DFT results

CH₃CNHCH₂ adsorbed on the Ni/Si-terminated NiSi(111) surface / r2SCAN+rVV10//rev-vdW-DF2 (remark: the same calculation in rev-vdW-DF2 missed its lab check) / formation energy (gas-phase references: CH₄, NH₃, H₂) 2.50 eV
[12̄10]-tilt (101̄5) symmetric grain boundary in hexagonal close-packed rhenium / RPBE (remark: the same calculation in r2SCAN missed its lab check; may depend on the cell's size) / EGB 1.566 J m⁻²
loss of H⁻ from gaseous SiH₃(SH)⁻ to give SiH₂(SH) / ωB97M-V//ωB97X-D3(BJ) (remark: not checked against measurements; the ion is at best metastable) / E_diss at 0 K 2.52 eV
unimolecular decomposition of Sn(O)H(g) to SnO(g) and H(g) / r2SCAN-D4//ωB97X-D3(BJ) (remark: not checked against measurements) / bond cleavage energy at 0 K 0.93 eV
rearranged hydroxyl-terminated (OH) hexagonal La₂O₃(0001) slab after HCl adsorption at 0.8 molecules nm⁻², in-plane supercell area: 1.20 nm2 / r2SCAN+rVV10 / Q_Bader (mean, before modification) of surface O that ends up bonded to 1 added H -1.34 e / avg. Bader partial charge, surface O carrying 1 added H, after modification -1.31 e / initial mean bond distance to back-bonded La neighbours, intact bonds, for surface O that takes up 1 added H 2.308 Å / average length of the unbroken O–La back bonds after surface modification, for surface O atoms with 1 added H attached 2.497 Å
product complex of the gas-phase ligand exchange Rh(CH2CHCH2)(CO)2 + SiH3N(CH3)2 → Rh(N(CH3)2)(CO)2 + SiH3CH2CHCH2, total electron spin 0 / PBE0-D3(BJ)//ωB97X-D3(BJ) (remark: not checked against measurements) / ΔH(298 K) relative to separated reactants 85.3 kJ/mol
InGaZnO₄ in a low-density amorphous state at 5.24 g/cm³, Zn atom (bonded to 4 O; 2.83 Å from the defect) at interstitial H (charge -1; as H on metal; nearest metals In at 1.8 Å, In at 1.9 Å, Zn at 2.8 Å, Zn at 3.0 Å and Zn at 3.3 Å) / r2SCAN (remark: such values missed their lab check; a learned potential made the glass; usually not the lowest form at this charge; includes a lasting rearrangement of the glass; the sign means little, as η is near 1) / ⁶⁷Zn quadrupole coupling constant (C_Q) -22.7 MHz / ηQ 0.96
amorphous Al2O3 with 7.2 OH per nm², reaction [C5H7O2]* + Mo(PhEt)2 → [C5H7O2]Mo(PhEt)* + PhEt (Mo(PhEt)2 = bis(ethylbenzene)molybdenum) at a full inhibitor layer of acetylacetone (enol) (bound by Hacac + OH* → C5H7O2* + H2O; 3.6 per nm²), 1.11 nm² cell, gas at 10 Pa / transition-state theory on r2SCAN+rVV10 (remark: not checked against measurements; crowded by its periodic images; from a constrained structure, not a true saddle; one patch of a glass that a learned potential made; the slab has a lower form; the top may be a constrained point on the way into the layer; the true top may be higher; with estimated vibrations) / base-10 logarithm of the per-site net rate in s⁻¹ at 150 °C, assuming no competing reactions -22.8 / base-10 logarithm of the per-site net rate in s⁻¹ at 250 °C, assuming no competing reactions -18.9 / base-10 logarithm of the per-site net rate in s⁻¹ at 350 °C, assuming no competing reactions -16.2
a single Cu adatom on one layer of pseudomorphic Cu on Mo(110) / r2SCAN+rVV10 (remark: not checked against measurements; it's partly embedded in the top layer; the added element's arrangement is assumed) / lowest hopping diffusion barrier 0.451 eV / adatom–surface atom exchange barrier, Eex 0.117 eV
amorphous In-Ga-Zn-O (In:Ga:Zn = 1:3:6), O atom (bonded to 2 Ga and 2 Zn; 3.80 Å from the defect) at interstitial H (charge -1; as a hydroxyl; nearest metals Zn at 2.4 Å, Zn at 2.4 Å, Zn at 2.6 Å, Ga at 2.7 Å and Ga at 2.8 Å) / LAK on r2SCAN geometries (remark: such values missed their lab check; a learned potential made the glass; metals trap two of the electrons, and in HSE06 such forms are almost never as stable as charge +1; includes a lasting rearrangement of the glass) / ¹⁷O C_Q 2.80 MHz
W [No. 229], Se replacing W at the peak of the γ-surface path for a 1/2[111̄] displacement on (112) / r2SCAN (remark: not checked against measurements) / E_seg at the site nearest the fault plane, negative for binding -1.782 eV
gas-phase reaction B(NH2)(NMe2)2 → B(NMe2)2 + NH2 / PBE0-D3(BJ) (remark: not checked against measurements) / DH_298 (bond dissociation enthalpy) 499.0 kJ/mol / entropy of reaction at 298 K and 1 bar 172 J/(mol K)
a-SiO₂ (4.1 OH/nm²), C atom (in a molecule with no bond to the surface; bonded to H and 2 C; one of 5 alike) of intact adsorbed aniline, at a coverage of 0.69/nm² / PBEsol ΔSCF on r2SCAN+rVV10 geometries (remark: not checked against measurements; one small patch, and a learned potential made the glass; the surface is metastable, as it has a lower form) / core-level C 1s binding-energy shift (relative to C bonded to H and 2 C in gaseous aniline, 1.39 and 1.39 Å from its heavy neighbours) -0.15 eV
rutile TiO₂, Ga replacing Ti (Ga(Ti)), charge 0, spin 1/2, about C1 symmetry, nucleus: Ga with 6 O at 1.93 to 2.04 Å, part of the defect, 2.04 Å from the atom with the most spin / PBEsol on HSE06 geometries / nuclear quadrupole coupling constant (NQCC) of gallium-69 -8.33 MHz / site spin magnetisation (Voronoi-cell integration) -0.005 electrons
C dangling bond with three Si back bonds near the interface of SiO₂ on 4H-SiC{0001} polar faces, 0.8 Å into the 4H-SiC from interface 2, the C face, (000-1), of 4H-SiC against SiO2, total charge 0, reaction: C• + NH3 → C-NH2 + H / r2SCAN+rVV10 (remark: one path at one site in one model; not checked against measurements) / forward reaction barrier 3.29 eV / reverse reaction barrier 0.89 eV / energy of the final state relative to the initial state 2.40 eV
a-HfO₂ (6.7 OH/nm²), reaction O-H* + TiCl4 → O-TiCl3* + HCl, 1.19 nm² periodic slab model / ωB97M-V//r2SCAN+rVV10 (remark: not checked against measurements; one patch of a glass that a learned potential made) / reaction energy to the adsorbed products, relative to the separated reactants -1.89 eV / reaction energy to the fully separated products, referenced to the separated reactants -1.66 eV / byproduct desorption energy, E_des 0.24 eV
the reaction RuO(CH2CHCHCH2)* → RuO* + CH2CHCHCH2* on Ru(0001) / RPBE//rev-vdW-DF2 / forward activation barrier from the adsorbed reactant 0.53 eV
P21/c-phase HfO₂ with an uncompensated oxygen-vacancy concentration of 4.69% of oxygen sites, unstrained Hf₃₂O₆₁ supercell / r2SCAN+rVV10 (remark: not checked against measurements) / E − E_Pca2_1 -32.9 meV per formula unit
the gas-phase reaction Al(N(CH3)2)2(iPr-amd) → Al(N(CH3)2)(iPr-amd) + N(CH3)2, iPr-amd: N,N'-diisopropylacetamidinate / PBE0-D3(BJ) (remark: not checked against measurements) / enthalpy of reaction at 298 K 375.2 kJ/mol / entropy of reaction at 298 K and 1 bar 200 J/(mol K)
the gas-phase dissociation ZrH2Cl⁺ → ZrHCl + H⁺ / ωB97M-V//ωB97X-D3(BJ) (remark: not checked against measurements) / E_diss at 0 K 9.10 eV
gaseous AsCl2, name: arsenic dichloride / binary-encounter-Bethe (BEB) theory on Hartree-Fock orbitals with an ωB97M-V threshold (remark: not checked against measurements) / Maxwellian electron-impact ionization rate coefficient at Te = 2 eV 2.9e-16 m³/s / Maxwellian electron-impact ionization rate coefficient at Te = 3 eV 2.2e-15 m³/s / Maxwellian electron-impact ionization rate coefficient at Te = 5 eV 1.4e-14 m³/s / Maxwellian electron-impact ionization rate coefficient at Te = 10 eV 7.3e-14 m³/s
dissociation of adsorbed Ni(CH₃N(CH₃)CH₂CHN(CH₃)CH₃) into adsorbed Ni and adsorbed CH₃N(CH₃)CH₂CHN(CH₃)CH₃ on Al/Ni-terminated NiAl(110) / r2SCAN+rVV10//rev-vdW-DF2 (remark: this method puts whole depositions too far uphill) / reaction energy with each species adsorbed separately 0.54 eV
non-crystalline Ga₂O₃, Ga atom (bonded to 5 O at 1.87 to 2.01 Å) (the higher in coupling of 2 such), defect-free quenched configuration #2 / LAK on r2SCAN geometries (remark: such values missed their lab check; a learned potential made the glass) / gallium-71 quadrupolar coupling C_Q 22.9 MHz
wurtzite GaN [No. 186], Si replacing N (Si(N)), charge 0, Cs but nearly C3v symmetry, local vibrational mode: the 2nd highest of 3, in a phonon gap / PBEsol at r2SCAN's lattice (remark: its lab check passed, but had no case like this) / harmonic wavenumber ν̃ 435 cm^-1